DFT results

HSE06 on r²SCAN geometries predicts that a Ga atom (bonded to 4 O; 3.00 Å from the defect) at an O vacancy holding one H (charge -1; as H on metal; the missing O was bonded to 3 Ga; nearest metals Ga at 1.9 Å, Ga at 1.9 Å, Ga at 2.0 Å, Ga at 2.6 Å and Ga at 3.2 Å) in amorphous Ga2O3 (remark: such values missed their lab check; a learned potential made the glass; metals trap two of the electrons) has a C_Q(⁷¹Ga) of 19.3 MHz.
RPBE on r²SCAN+rVV10 geometries predicts that a shorted capacitor of wurtzite Al0.67Sc0.33N (0001) between Pt(111) electrodes (8 cation planes thick, ordered alloy with zigzag chains of the rarer cation, fcc Pt strained to fit the film, abrupt single-domain model, with Al in place of the metal of the electrode's first plane at its top interface, polarized toward the top interface) (remark: the same calculation in HSE06 missed its lab check; an electrode reconstructed) has a conduction-band offset from the electrode Fermi level (P away from the interface) of 1.56 eV, an n-type SBH (polarization into the interface) of 1.22 eV, an E_F − E_V at the interface that the polarisation points away from of 1.30 eV and a p-type SBH (polarization into the interface) of 1.64 eV.
rev-vdW-DF2 gives CH_Se in free-standing monolayer 1T-SnSe2 (remark: one charge is never the lowest in HSE06 (negative U); such values missed their lab check) a (+1/0) charge transition level above the VBM of 0.50 eV, a donor ionization energy (+1/0) of 0.21 eV, a Fermi-level position of the +1/0 charge-state transition, with the vacuum level as zero of -5.67 eV, an acceptor ionization energy (0/−1) of 0.35 eV, a (0/−1) charge transition level below the CBM of 0.37 eV and a Fermi-level position of the 0/-1 charge-state transition, with the vacuum level as zero of -5.83 eV.
PBEsol ΔSCF on r²SCAN+rVV10 geometries predicts that a Mo atom (in Cl3Mo; bonded to 3 Cl, and to 2 Si and 2 Ti of the surface) of reacted MoCl5 (split into Cl3Mo (on Si and Ti) and 2 × Cl (on Ti)) on clean C54 TiSi2(001) surface (θ = 0.64 nm⁻²) (remark: not checked against measurements; the thin slab distorts; the surface is metastable, as it has a lower form; may be in another magnetic state; other products may be lower; about the mean of a spin-split line; less sure for a transition metal in a compound) has a vacuum-referenced Mo 3d5/2 binding-energy shift from Mo bonded to 6 C in gas-phase molybdenum hexacarbonyl (using the adsorbate-free surface's work function) of -3.30 eV.
harmonic transition-state theory on RPBE//rev-vdW-DF2 gives the dissociation of adsorbed H2O2 into 2 adsorbed OH on Rh(111) at a Cp precoverage of 1.9 nm⁻² (lateral cell area: 1.57 nm²) (remark: any barrier to entering the layer is left out) a log10 of the reactive sticking coefficient at 300 °C, neglecting site blocking by the layer of -2.9.
r²SCAN predicts that interstitial hydrogen close to the interface of o-HfO2(100) with amorphous SiO2 (1.5 Å into the amorphous SiO2 from interface 2, bonded to 1 O at charge +1, bonded to 1 Hf + 1 Si at charge -1, Fermi level at the VBM of orthorhombic HfO2, against H2 molecules) (remark: one site in one model; its depth differs with its charge; not checked against measurements) has an E_f (q = -1) of 3.80 eV.
r²SCAN predicts that the Zn-decorated (0001) Σ7 twist GB in HCP Ru (solute coverage 0.75 atoms/nm²) (remark: this method missed its lab check) has an impurity segregation energy at its preferred segregation site, relative to its preferred site in bulk ruthenium (negative if bound) of -0.67 eV.
HSE predicts that a complex of a hafnium dopant on an aluminum site and a lanthanum dopant on an aluminum site in alpha-alumina (defect charge +2, electron spin 1/2, point symmetry ~C1) has a sum of Al atomic spin populations of -0.02 electrons, a sum of Hf atomic spin populations of 0.00 electrons, a sum of La atomic spin populations of 0.03 electrons and a sum of O atomic spin populations of 0.99 electrons.
PBE0-D3(BJ)/SMD//B3LYP-D4 predicts that the aqueous cleavage of the Si-O bond of SiF3-OSiH3 (a cluster model of SiO2) by F⁻ (2 further explicit waters, etchant at 1 mol/L, associative path) (remark: this method missed its lab check; the change with temperature is unreliable) has a log10(k_Eyring/s⁻¹) per bond at 80 °C with 1 mol/L etchant of 5.5.
r²SCAN gives a tungsten dopant on a hafnium site in hafnium oxide (HfO2) (Pca2_1) (total magnetic moment 2 μB for q = -2 and 1 μB for q = -3) (remark: one charge is never the lowest (negative U); such values missed their lab check) an energy released on relaxing charge state -2 from the equilibrium geometry of charge state -3 to its own of 1.18 eV, a HR factor, q = -2, starting at the q = -3 geometry of 53, a ħΩ (charge -2, -2/-3 configuration coordinate) of 18 meV, an energy released on relaxing charge state -3 from the equilibrium geometry of charge state -2 to its own of 1.08 eV, a HR factor, q = -3, starting at the q = -2 geometry of 54 and a ħΩ (charge -3, -2/-3 configuration coordinate) of 16 meV.
PBE0-D3(BJ)/SMD//B3LYP-D4 predicts that the breaking of the Ge-Si bond in a cluster model of SiGe, GeH2(SiH3)-SiH3, on reaction with F⁻ in the aqueous phase (1 M etchant, +6 explicit H2O, direct reaction, no adduct formed) (remark: this method missed its lab check; no saddle was found, so a constrained structure stands in for it) has a ΔG‡ of the first step (concerted Ge–F formation and Ge–Si cleavage) measured from the separated reactants at 25 °C of 164.8 kJ mol⁻¹ and a G(TS2) − ΣG(isolated reactants) for the Ge–O bond-forming step at 25 °C of 168.8 kJ mol⁻¹.
r²SCAN+rVV10 predicts that a tetragonal PbTiO3(001) thin film (space group P4mm) with copper (001) top and bottom electrodes shorted together (16 cation planes thick, ending in TiO2 below and PbO above, fcc Cu strained to fit the film, abrupt single-domain model) (remark: not checked against measurements) has a minimum principal strain of the electrode matched to the film (tensile positive) of 8.7 % and a maximum in-plane principal strain applied to the electrode to match the film (positive for tension) of 8.7 %.
B2GP-PLYP-D3(BJ)//ωB97X-D3(BJ) gives gaseous Ni(dmae)2 (name: bis(2-dimethylaminoethoxo)nickel) an electronic energy of the triplet state with respect to the singlet state of 0.22 eV.
RPBE on r²SCAN geometries gives Mn migration by the vacancy mechanism in NbN (P-6m2) (on N's site, paired with a vacancy of N, rich limits set by the pure elements or spontaneous vacancies, ignoring other compounds) (remark: the same calculation in r2SCAN missed its lab check; an upper bound; a lower path may be missing; diffusion in real samples may be far faster) a Nb-rich activation energy for diffusion via equilibrium vacancies of 4.27 eV and a N-rich activation energy for diffusion via equilibrium vacancies of 6.18 eV.
GGA-PBEsol gives the band of the C-C stretch of CH2 bonded to C and Si (mixed with the C-C stretch of CH3 bonded to C; rock of CH3 bonded to C; one mode per cell) at the reacting site before the step O-H* + O-Si(nPr)Cl2* → (O)2Si(nPr)Cl* + HCl (earlier: Si(nPr)Cl3 binds at O-H and loses Cl as HCl) on amorphous SiO2 surface with 4.1 OH groups per nm² (A_cell = 1.5 nm²) (remark: not checked against measurements; one small patch, and a learned potential made the glass; rough, from few k-points) an IR intensity per cell summed over both in-plane directions of 26 km/mol.
RPBE gives S substituting for Ni at the coincidence interface of Si-terminated NiSi2(111) with O-terminated α-quartz SiO2(0001) (0.88 nm² of interface per solute atom, surface cell ratio 7:4, relative rotation 19.1°, residual SiO2 strain 2.4% / 2.4%) (remark: not checked against measurements; an idealized interface, with no sites tried inside the SiO2; the partner has distorted; may depend strongly on the coverage; the solute relaxes over 1 Å off that site) a solute binding energy at the most stable site relative to a substitutional site in bulk NiSi2, negative if bound of -3.88 eV.